formula & space group & functional & Griffith fracture toughness (RPA) [MPa √m] \\
\hline
Fe1 Mn1 Si1 V1 & F-43m & derived from our DFT code (r2SCAN), and from the RPA on the lowest face (on RPBE's orbitals, with r2SCAN's relaxation) & 1.60 \\
Ba3 O7 Sn2 & I4/mmm & derived from our DFT code (r2SCAN), and from the RPA on the lowest face (on RPBE's orbitals, with r2SCAN's relaxation) & 0.47 \\
Al3 Cu1 P2 Se2 & P-4m2 & derived from our DFT code (r2SCAN), and from the RPA on the lowest face (on RPBE's orbitals, with r2SCAN's relaxation) & 0.27 \\
ilmenite MgSnO$_{3}$ & - & derived from our DFT code (r2SCAN), and from the RPA on the lowest face (on RPBE's orbitals, with r2SCAN's relaxation) & 0.68 \\
anti-K2NiF4-type Ca$_{4}$Bi$_{2}$O & - & derived from our DFT code (r2SCAN+rVV10), and from the RPA on the lowest face (on RPBE's orbitals, with r2SCAN+rVV10's relaxation) & 0.29 \\
cubic SrTiO$_{3}$ & - & derived from VASP (r2SCAN), and from the RPA on the lowest face (on RPBE's orbitals, with r2SCAN's relaxation) & 0.87 \\
F2 Sr2 Te1 & I4/mmm & derived from our DFT code (r2SCAN), and from the RPA on the lowest face (on RPBE's orbitals, with r2SCAN's relaxation) & 0.27 \\
Al1 Be4 Ir1 & F-43m & derived from our DFT code (r2SCAN), and from the RPA on the lowest face (on RPBE's orbitals, with r2SCAN's relaxation) & 1.39 \\
MgTiO2 & P-6m2 & derived from our DFT code (r2SCAN), and from the RPA on the lowest face (on RPBE's orbitals, with r2SCAN's relaxation) & 0.91 \\
Al1 Fe1 Os1 Ta1 & F-43m & derived from our DFT code (r2SCAN), and from the RPA on the lowest face (on RPBE's orbitals, with r2SCAN's relaxation) & 1.56 \\